DFT results

DFT-r2SCAN predicts that an O atom (bonded to 3 In; 3.05 Å from the defect) at interstitial H (charge -1; as H on metal; nearest metals In at 1.7 Å, Ga at 2.7 Å, Zn at 3.0 Å, Zn at 3.3 Å and Ga at 3.5 Å) in low-density amorphous InGaZnO4 (5.24 g/cm³) (remark: not checked against measurements; a learned potential made the glass; usually not the lowest form at this charge; without the cell's charged background, about 0.2 eV higher per unit of positive charge; with the core hole its sign may differ) has an O 1s binding energy shift in the initial-state approximation, relative to the O mean in the pristine film of -0.21 eV and an initial-state O 1s core-level binding energy shift relative to the same atom in the defect-free structure of -0.26 eV.